compound & space group & system & functional & remark & result \\
\hline
CuRh2O4 & I41/amd & Cl substituting for O, 1 in 16 & BEEF-vdW & - & N(E) within ~0.4 eV of E$_{F}$ 0.770 states/eV per atom; DOS spin polarization near E$_{F}$ -15.86 %; net spin magnetization integrated over the cell 2.283 μ_B; largest local spin magnetic moment μ$_{spin}$ 0.239 μ_B \\
CaZn & Cmcm, orthorhombic & neutral Ca$_\text{i}$ center, 24-atom cell & DFT (PBEsol) & - & N(E) within ~0.4 eV of E$_{F}$ 0.740 states/eV per atom \\
Y$_{2}$Au$_{2}$In & P4/mbm, tetragonal & - & DFT (PBEsol) & - & N(E) within ~0.4 eV of E$_{F}$ 0.578 states/eV per atom \\
Hf$_{4}$Nb$_{2}$Al$_{3}$C$_{3}$ & C2/c, monoclinic & neutral H$_\text{i}$ center, 24-atom cell & optB88-vdW & - & N(E) within ~0.4 eV of E$_{F}$ 0.314 states/eV per atom \\
Ti$_{2}$RhC & R$\bar{3}$m, rhombohedral & S$_\text{C}$ center, 1 in 7 & vdW-DF3-opt2 & - & N(E) within ~0.4 eV of E$_{F}$ 0.664 states/eV per atom \\
TaNbMo2P4 & P3m1 & - & r2SCAN meta-GGA & - & N(E) within ~0.4 eV of E$_{F}$ 0.389 states/eV per atom \\
Ca5InSi2 & Fmmm & neutral Ca vacancy (7-fold site), 32-atom cell & LDA (VWN) & doubtful: the average over energy may be far from the value at the Fermi level itself, and can even change the other way & N(E) within ~0.4 eV of E$_{F}$ 0.681 states/eV per atom \\
TaW$_{3}$Se$_{6}$Te$_{2}$ & P$\bar{6}$m2, hexagonal & Nb$_\text{W}$ center (next to 3 Se and 3 Te), 1 in 9 & rVV10 & - & N(E) within ~0.4 eV of E$_{F}$ 0.375 states/eV per atom \\
Ni$_{2}$Cu$_{3}$ & C2/m, monoclinic & - & DFT (PBEsol) & - & N(E) within ~0.4 eV of E$_{F}$ 1.026 states/eV per atom; DOS spin polarization near E$_{F}$ -13.18 %; largest local spin magnetic moment μ$_{spin}$ 0.156 μ_B \\
HfWTi2O8 & P-4m2 & - & r2SCAN meta-GGA & - & N(E) within ~0.4 eV of E$_{F}$ 0.222 states/eV per atom \\
C15 TiCo2 & Fd-3m & - & HISS & - & N(E) within ~0.4 eV of E$_{F}$ 0.838 states/eV per atom \\
Hf$_{5}$TaC$_{4}$N$_{2}$ & P$\bar{3}$m1, trigonal & neutral V$_\text{Hf}$ center (site 3 of 3), 36-atom cell & r2SCAN meta-GGA & - & N(E) within ~0.4 eV of E$_{F}$ 0.185 states/eV per atom \\
Rh$_{6}$B$_{2}$Sn$_{3}$Bi$_{2}$ & P$\bar{6}$2m, hexagonal & Fe$_\text{Rh}$ center, 1 in 12 & r2SCAN meta-GGA & - & N(E) within ~0.4 eV of E$_{F}$ 0.408 states/eV per atom \\
Co$_{3}$AuSb$_{12}$ & R$\bar{3}$, rhombohedral & - & HSE06 hybrid DFT & - & N(E) within ~0.4 eV of E$_{F}$ 0.314 states/eV per atom \\
GaAl2N2As & P3m1 & neutral N vacancy (site 1 of 4), 48-atom cell & DFT-LDA & - & N(E) within ~0.4 eV of E$_{F}$ 0.153 states/eV per atom \\
TiNb$_{2}$ & I4/mmm, tetragonal & neutral Nb$_\text{Ti}$ center, 27-atom cell & MS0 & - & N(E) within ~0.4 eV of E$_{F}$ 1.521 states/eV per atom \\